- BiRhBaO6 [P312], neutral Ba_i, 27-atom cell: vdW-DF2 net spin magnetization integrated over the cell 4 Bohr magnetons, maximum site-projected spin moment 0.691 Bohr magnetons
- BaLiBO3 [P2_1/c], Mn_Li, 1 in 4: PBEsol+U net spin magnetization integrated over the cell 4 Bohr magnetons, maximum site-projected spin moment 4.356 Bohr magnetons